Relaxed structures from a DFT study of the reaction GaCl3(g) → GaCl2* + Cl* (dissociative adsorption; GaCl2 goes to the As atom and Cl to the Ga atom) at the two atoms of one dimer (bare Ga and bare As) on clean GaAs(001)-c(4×4)α

They can include metastable forms and reference structures, such as a clean host or a free molecule. Learned potentials proposed many of the starting structures, and made any amorphous part.

A slab (As35Cl3Ga28H12), relaxed in r2SCAN+rVV10 with the first 28 atoms held:
78
Lattice="11.2954 0 0 0 11.2954 0 0 0 27.5" pbc="T T F"
H 0.589 0.589 6
H 6.237 0.589 6
H 2.235 2.235 6
H 7.882 2.235 6
H 5.058 5.058 6
H 10.706 5.058 6
H 0.589 6.237 6
H 6.237 6.237 6
H 2.235 7.882 6
H 7.882 7.882 6
H 5.058 10.706 6
H 10.706 10.706 6
As 1.412 1.412 6.994
As 7.06 1.412 6.994
As 4.236 4.236 6.994
As 9.883 4.236 6.994
As 1.412 7.06 6.994
As 7.06 7.06 6.994
As 4.236 9.883 6.994
As 9.883 9.883 6.994
Ga 2.824 0 8.406
Ga 8.472 0 8.406
Ga 0 2.824 8.406
Ga 5.648 2.824 8.406
Ga 2.824 5.648 8.406
Ga 8.472 5.648 8.406
Ga 0 8.472 8.406
Ga 5.648 8.472 8.406
As 9.874 1.435 9.808
As 4.235 1.456 9.827
As 1.463 4.233 9.815
As 7.091 4.213 9.811
As 4.208 7.097 9.806
As 9.88 7.107 9.828
As 1.44 9.873 9.812
As 7.104 9.884 9.827
Ga 0.029 0.025 11.214
Ga 5.702 0.048 11.224
Ga 8.547 2.884 11.242
Ga 5.607 5.622 11.169
Ga 0.06 5.7 11.203
Ga 2.905 2.907 11.273
Ga 2.889 8.546 11.251
Ga 8.593 8.603 11.275
As 7.068 7.075 12.48
As 1.466 1.457 12.58
As 10.014 4.239 12.604
As 7.129 1.473 12.658
As 1.476 7.128 12.652
As 4.212 10.013 12.659
As 4.28 4.28 12.755
As 9.983 9.973 12.762
Ga 8.491 5.654 13.824
Ga 5.762 8.594 13.818
Ga 2.823 0.167 14.144
Ga 8.685 0.28 14.143
Ga 0.14 2.837 14.081
Ga 5.651 2.756 14.14
Ga 2.723 5.621 14.126
Ga 0.285 8.668 14.157
As 9.898 7.102 15.22
As 7.146 9.905 15.304
As 7.17 4.328 15.445
As 1.456 4.199 15.637
As 4.306 7.093 15.57
As 10.199 1.395 15.695
As 4.24 1.485 15.669
As 1.399 10.192 15.704
Ga 9.356 3.58 16.129
Ga 6.597 6.468 16.408
Ga 3.563 9.385 16.357
As 10.912 5.423 16.771
As 8.295 8.235 16.757
As 5.457 10.958 16.81
Ga 3.87 6.632 17.969
Cl 5.974 6.186 18.74
Cl 2.659 5.111 18.821
Cl 3.284 8.622 18.788

A slab (As35Cl3Ga28H12), relaxed in r2SCAN+rVV10 with the first 28 atoms held:
78
Lattice="11.2954 0 0 0 11.2954 0 0 0 27.5" pbc="T T F"
H 0.589 0.589 6
H 6.237 0.589 6
H 2.235 2.235 6
H 7.882 2.235 6
H 5.058 5.058 6
H 10.706 5.058 6
H 0.589 6.237 6
H 6.237 6.237 6
H 2.235 7.882 6
H 7.882 7.882 6
H 5.058 10.706 6
H 10.706 10.706 6
As 1.412 1.412 6.994
As 7.06 1.412 6.994
As 4.236 4.236 6.994
As 9.883 4.236 6.994
As 1.412 7.06 6.994
As 7.06 7.06 6.994
As 4.236 9.883 6.994
As 9.883 9.883 6.994
Ga 2.824 0 8.406
Ga 8.472 0 8.406
Ga 0 2.824 8.406
Ga 5.648 2.824 8.406
Ga 2.824 5.648 8.406
Ga 8.472 5.648 8.406
Ga 0 8.472 8.406
Ga 5.648 8.472 8.406
As 9.875 1.434 9.804
As 4.227 1.464 9.827
As 1.462 4.233 9.811
As 7.083 4.223 9.82
As 4.224 7.089 9.821
As 9.882 7.107 9.82
As 1.433 9.876 9.805
As 7.096 9.887 9.808
Ga 0.019 0.023 11.215
Ga 5.692 0.042 11.215
Ga 5.609 5.607 11.218
Ga 0.071 5.706 11.204
Ga 2.89 2.911 11.285
Ga 8.528 2.852 11.254
Ga 2.878 8.547 11.254
Ga 8.574 8.594 11.252
As 7.088 7.101 12.474
As 1.439 1.456 12.583
As 10.011 4.246 12.593
As 4.254 9.979 12.635
As 7.1 1.456 12.658
As 1.463 7.136 12.658
As 9.942 9.972 12.733
As 4.245 4.27 12.776
Ga 8.454 5.613 13.818
Ga 5.634 8.411 13.896
Ga 2.823 0.118 14.087
Ga 0.039 2.774 14.099
Ga 0.187 8.642 14.136
Ga 8.598 0.194 14.164
Ga 5.641 2.747 14.165
Ga 2.768 5.708 14.178
As 7.086 4.37 15.333
As 9.816 7.104 15.26
As 7.06 9.827 15.293
As 4.355 7.095 15.527
As 4.185 1.445 15.639
As 1.37 4.254 15.572
As 10.05 1.44 15.678
As 1.339 10.171 15.655
Ga 3.533 9.295 16.161
Ga 9.032 3.532 16.533
As 10.835 5.352 16.684
Ga 6.374 6.272 16.789
As 8.14 8.141 16.761
As 5.352 10.899 16.785
Cl 4.717 3.45 18.65
Cl 8.3 3.533 18.695
Ga 6.229 5.006 18.856
Cl 6.526 5.72 20.855

A slab (As35Cl3Ga28H12), relaxed in r2SCAN+rVV10 with the first 28 atoms held:
78
Lattice="11.2954 0 0 0 11.2954 0 0 0 27.5" pbc="T T F"
H 0.589 0.589 6
H 6.237 0.589 6
H 2.235 2.235 6
H 7.882 2.235 6
H 5.058 5.058 6
H 10.706 5.058 6
H 0.589 6.237 6
H 6.237 6.237 6
H 2.235 7.882 6
H 7.882 7.882 6
H 5.058 10.706 6
H 10.706 10.706 6
As 1.412 1.412 6.994
As 7.06 1.412 6.994
As 4.236 4.236 6.994
As 9.883 4.236 6.994
As 1.412 7.06 6.994
As 7.06 7.06 6.994
As 4.236 9.883 6.994
As 9.883 9.883 6.994
Ga 2.824 0 8.406
Ga 8.472 0 8.406
Ga 0 2.824 8.406
Ga 5.648 2.824 8.406
Ga 2.824 5.648 8.406
Ga 8.472 5.648 8.406
Ga 0 8.472 8.406
Ga 5.648 8.472 8.406
As 9.875 1.434 9.807
As 4.228 1.462 9.83
As 1.464 4.231 9.811
As 7.086 4.22 9.818
As 4.218 7.089 9.816
As 9.886 7.104 9.825
As 1.431 9.879 9.805
As 7.098 9.888 9.81
Ga 0.014 0.017 11.218
Ga 5.693 0.041 11.219
Ga 5.614 5.614 11.204
Ga 0.077 5.699 11.205
Ga 2.879 8.555 11.247
Ga 2.891 2.913 11.285
Ga 8.527 2.856 11.256
Ga 8.577 8.596 11.252
As 7.087 7.1 12.461
As 1.451 1.442 12.583
As 10.012 4.247 12.601
As 4.257 9.975 12.637
As 7.104 1.454 12.662
As 1.46 7.149 12.656
As 9.943 9.968 12.747
As 4.262 4.268 12.772
Ga 8.462 5.639 13.815
Ga 5.648 8.416 13.892
Ga 2.834 0.112 14.093
Ga 11.284 2.692 14.077
Ga 2.841 5.766 14.146
Ga 8.588 0.188 14.178
Ga 5.66 2.752 14.174
Ga 0.197 8.644 14.162
As 7.103 4.388 15.33
As 9.797 7.121 15.267
As 7.056 9.826 15.305
As 1.243 4.363 15.403
As 4.388 7.104 15.549
As 4.193 1.448 15.635
As 10.04 1.412 15.713
As 1.355 10.173 15.671
Ga 3.543 9.298 16.167
Ga 9.038 3.525 16.522
As 10.812 5.371 16.715
Ga 6.417 6.284 16.808
As 8.15 8.171 16.804
As 5.355 10.907 16.798
Cl 4.713 3.446 18.621
Cl 8.301 3.512 18.686
Ga 6.235 4.99 18.853
Cl 6.515 5.673 20.866

A slab (As35Cl3Ga28H12), relaxed in r2SCAN+rVV10 with the first 28 atoms held:
78
Lattice="11.2954 0 0 0 11.2954 0 0 0 27.5" pbc="T T F"
H 0.589 0.589 6
H 6.237 0.589 6
H 2.235 2.235 6
H 7.882 2.235 6
H 5.058 5.058 6
H 10.706 5.058 6
H 0.589 6.237 6
H 6.237 6.237 6
H 2.235 7.882 6
H 7.882 7.882 6
H 5.058 10.706 6
H 10.706 10.706 6
As 1.412 1.412 6.994
As 7.06 1.412 6.994
As 4.236 4.236 6.994
As 9.883 4.236 6.994
As 1.412 7.06 6.994
As 7.06 7.06 6.994
As 4.236 9.883 6.994
As 9.883 9.883 6.994
Ga 2.824 0 8.406
Ga 8.472 0 8.406
Ga 0 2.824 8.406
Ga 5.648 2.824 8.406
Ga 2.824 5.648 8.406
Ga 8.472 5.648 8.406
Ga 0 8.472 8.406
Ga 5.648 8.472 8.406
As 9.878 1.435 9.81
As 4.226 1.459 9.829
As 1.462 4.229 9.806
As 7.08 4.225 9.816
As 4.221 7.092 9.822
As 9.887 7.103 9.824
As 1.429 9.885 9.807
As 7.1 9.884 9.81
Ga 0.021 0.025 11.226
Ga 5.686 0.029 11.215
Ga 8.512 2.856 11.243
Ga 5.611 5.609 11.211
Ga 0.076 5.695 11.2
Ga 2.883 8.561 11.246
Ga 2.881 2.908 11.282
Ga 8.592 8.603 11.25
As 7.101 7.104 12.461
As 1.454 1.447 12.607
As 7.098 1.446 12.643
As 10.019 4.229 12.593
As 1.457 7.148 12.643
As 4.245 9.98 12.648
As 9.948 9.977 12.749
As 4.236 4.269 12.769
Ga 8.468 5.616 13.797
Ga 5.646 8.404 13.88
Ga 2.841 0.126 14.127
Ga 5.626 2.726 14.131
Ga 11.253 2.683 14.095
Ga 2.796 5.754 14.148
Ga 0.238 8.673 14.142
Ga 8.595 0.216 14.166
As 7.056 4.379 15.288
As 9.797 7.172 15.278
As 7.05 9.845 15.258
As 1.244 4.338 15.463
As 4.374 7.088 15.542
As 10.067 1.346 15.742
As 4.206 1.46 15.665
As 1.374 10.164 15.702
Ga 3.546 9.277 16.155
Ga 8.892 3.349 16.437
As 10.683 5.275 16.559
As 8.103 8.166 16.749
Ga 6.361 6.223 16.774
As 5.369 10.877 16.786
Cl 8.118 3.244 18.584
Ga 6.871 5.371 19.001
Cl 8.595 6.503 19.737
Cl 5.503 4.681 20.499
